With r2SCAN+rVV10, we obtain for a Co-for-Ge substitution in orthorhombic copper germanate in Pmma, no. 51 (1 in every 6 substituted) (remark: not the ground state) a unit-cell parameter a of 8.196 Å, a cell parameter along the b axis of 2.935 Å, a unit-cell parameter c of 4.778 Å, a mean dopant-site bond length (CN = 4) of 1.845 Å and a relative change in mean atomic volume of -1.351 %.